{"compound": "Pb3ZrTi2O9", "space_group": "P4mm", "system": "+2% biaxial strain in the (001) plane, other dimensions held", "method": "GGA-PBE", "theoretical E_g (direct) [eV]": 2.025}
{"compound": "rutile TiO2", "space_group": "P42/mnm", "method": "GW (G₀W₀@PBE)", "theoretical E_g (direct) [eV]": 3.263, "lab value": "smallest direct gap 3.2 eV (rutile)"}
{"compound": "trigonal ZrPCl", "space_group": "P3m1", "system": "+1.6% biaxial strain in the (0001) plane, other dimensions held", "method": "HSE06@PBE", "theoretical E_g (direct) [eV]": 2.823}
{"compound": "trigonal SnSSe", "space_group": "P3m1", "system": "on the lattice of GeSSe", "method": "rVV10", "theoretical E_g (direct) [eV]": 1.210}